Calculated properties

| compound | symmetry | theory | remark | formation energy per atom [eV per atom] | lab value |
|---|---|---|---|---|---|
| TaNb₂Sn₃Se₆ | No. 189 | GGA-PBEsol | - | -0.70 | - |
| ZrPt₃Si₂ | No. 191 | AM05 | - | -0.70 | - |
| sodium monoxide | No. 62 | LDA | doubtful: it includes the strain energy of another functional's geometry | -1.35 | Na2O (α, cubic): formation enthalpy -418 kJ/mol (298 K) |
| CdHg₃S₄ | No. 121 | GGA-PBEsol | - | -0.28 | - |
| Sn₂Pb₂S₃Se | No. 47 | MS-PBEl | - | -0.36 | - |
| HfRe | No. 221 | SevenNet-0 (machine-learned potential) | - | -0.36 | - |
| RhPtNi₂Cu₄ | No. 42 | GGA-PBEsol | - | 0.01 | - |
| NaLuPoTe | No. 166 | r²SCAN | doubtful: it includes the strain energy of another functional's geometry | -1.36 | - |
| CaHgNi₄ | No. 216 | OFR2 | - | -0.10 | - |
| GaAsO4 | F-43m | TM | - | -1.34 | GaAsO4 (P3121): formation enthalpy -240.6 kcal/mol, or -1.739 eV/atom (298 K) |
| In₃GaAl₂N₆ | No. 156 | r²SCAN+SOC | - | -0.59 | - |
| CaYPt₄In₂ | No. 187 | N12 | - | -0.77 | - |
| BeZnSi₂As₄ | No. 121 | MS0 | doubtful: it includes the strain energy of another functional's geometry | -0.22 | - |
| MgNb₂O₅ | No. 63 | SevenNet-l3i5 (machine-learned potential) | - | -2.44 | - |
| Rh₂NiIn₄ | No. 139 | r²SCAN | - | -0.34 | - |
| LiCaP | No. 187 | PET-OMat-S (machine-learned potential) | - | -0.90 | - |